With r²SCAN, we obtain for Al solute at the Σ9(114)[1-10] STGB in bcc Mo (solute replacing Mo at 1.5 Å from the GB plane, coverage of 1 atom per 0.84 nm²) (remark: this method missed its lab check) a segregation energy from a substitutional site in bulk Mo (negative if bound) of 0.02 eV.